First-principles data

With GGA-PBEsol, we obtain for a (010)-oriented Zn2CdRb2S4 surface (space group C2/m) (film thickness 7.7 Å) an electron affinity of 3.15 eV.
Calculations on a (100)-oriented LiCl surface (space group P4_2/mnm) (film thickness 13.1 Å) with HSE06 yield an electron affinity of 1.36 eV.
Calculations on an atomically thin sheet of Bi2ScSbSe6 (space group Cm) (2L) with HISS (remark: doubtful) yield an electron affinity of 5.16 eV.
Calculations on an atomically thin sheet of AlGaSeS (space group P3m1) (4L) with vdW-DF3-opt1 (remark: doubtful) yield an electron affinity of 3.64 eV.
Calculations on an atomically thin sheet of UNI (space group P4/nmm) (2L) with LDA+U yield an electron affinity of 4.18 eV.
With v2-sregTM, we obtain for a (110)-oriented ZnMgS2 surface (space group Pmn2_1) (film thickness 10.1 Å) an electron affinity of 3.28 eV.
Calculations on a (010)-oriented InSrClBr2 surface (space group P2_1/m) (film thickness 9.4 Å) with HSE06 yield an electron affinity of 2.02 eV.
Calculations on the (100) surface of Mg3ZnO4 (space group Imm2) (7.0 Å film) with HISS yield an electron affinity of 1.96 eV.
With HSE06+D3, we obtain for an atomically thin sheet of GaS2 (space group P-1) (2L) an electron affinity of 3.47 eV.
Calculations on a (010)-oriented ZrIn2F6 surface (space group C2/m) (film thickness 11.6 Å) with r²SCAN yield an electron affinity of 3.38 eV.
Calculations on a (010)-oriented Al4InPAs4 surface (space group Cm) (film thickness 8.1 Å) with LAK yield an electron affinity of 3.92 eV.
Calculations on a (100)-oriented HgSr2AsSb surface (space group Cmc2_1) (film thickness 6.9 Å) with r2SCAN+D3(BJ) yield an electron affinity of 2.80 eV.